When a C atom (in C7H12HfNO; bonded to 3 H and N; one of 2 alike) of the adsorbed product of the step O-Hf(C5H5)(NMe2)2* + H2O → O-Hf(C5H5)(NMe2)(OH)* + HNMe2 (earlier: HfCp(NMe2)3 binds at O-H and loses NMe2 as HNMe2) on hydroxylated (001) surface of monoclinic HfO2 with 7.6 bridging OH groups per nm² (θ = 0.95 nm⁻²) is calculated with r2SCAN on r2SCAN+rVV10 geometries (remark: the product may have lower forms), the net Bader charge of the carbon atom in the ground state is 0.31 e, the final-state partial charge on C from Bader analysis, including the charge of the core hole is -0.77 e, the extra electrons in the adsorbate's Bader volumes with the core hole relative to the ground state (overestimate of charge transfer) is 0.15 and the spread of initial-state C 1s binding-energy shifts over like sites (maximum minus minimum) is 0.13 eV.